- U$_2$AsN$_2$ (P$\bar{3}$m1), (11$\bar{2}$0) face, 5.7 Å thin film: GGA-PBEsol surface formation energy 1.64 J m-2
- Cd$_4$HgS$_4$Se (Imm2), (100) face, 8.3 Å thin film: HSE surface formation energy 0.34 J m-2
- AcZn$_2$VN$_4$ (I$\bar{4}$2m), (100) face, 5.3 Å thin film: HSE surface formation energy 1.16 J m-2
- Ti$_2$TaGe (P4/mmm), (110) face, 7.0 Å thin film: r²SCAN surface formation energy 1.92 J m-2
- BaSiF6 (Fm-3m), (001) surface, 12.8 Å film: HISS+SOC (remark: doubtful: it includes the strain energy of another functional's geometry) surface formation energy 0.27 J m-2
- BaFeCoP$_2$ (I$\bar{4}$m2), (100) face, 7.4 Å thin film: r²SCAN (remark: doubtful) surface formation energy 1.23 J m-2
- Ti$_3$VCN$_3$ (R3m), (11$\bar{2}$0) face, 7.4 Å thin film: HSEsol (remark: doubtful: it includes the strain energy of another functional's geometry) surface formation energy 3.13 J m-2
- Zr$_2$SbP (P6$_3$/mmc), (11$\bar{2}$0) face, 9.5 Å thin film: SevenNet-l3i5 (machine-learned potential) surface formation energy 1.44 J m-2